## Mg2Pd7CdB2(010) (space group Cmmm, no. 65), slab: large
BEEF-vdW, on RPBE's structures results
ΔE_ads of H* (DFT, BEEF-vdW): 0.10 eV
CO adsorption energy (BEEF-vdW): -1.06 eV
BEEF-vdW adsorption energy of H relative to that of CO: 1.17 eV

## Ru2Si2O9 (space group Cm, no. 8)
r2SCAN+rVV10 results
theoretical density: 4.13 g/cm^3
E_hull (compound itself excluded from the hull): 82 meV per atom
cohesive energy per atom: 5.65 eV per atom

## Li2SrSiO4 (lithium strontium orthosilicate) (space group Ama2, no. 40)
DFT-r2SCAN results
mean atomic volume: 11.4 Å³ per atom

## Ba23Sr6ZnO30 (space group P1, no. 1)
PBE0 results
mean atomic volume: 20.2 Å³ per atom

## LiMgMnIn12Ga2As16 (space group Fmm2, no. 42)
r2SCAN+rVV10 results
ΔHf: -0.38 eV per atom

## Pr2ZrS5 (space group Pnma, no. 62)
DFT-r2SCAN results
theoretical density: 5.05 g/cm^3
E_hull (compound itself excluded from the hull): -46 meV per atom

## Pd16B3 (space group C2/c, no. 15)
DFT-r2SCAN results
compression modulus: 173 GPa

## LiNiGe(10-13) (space group P6_3/mmc, no. 194), ISPIN = 1
DFT-r2SCAN results
remark: perhaps lowered by a distortion
surface energy σ: 0.79 J/m²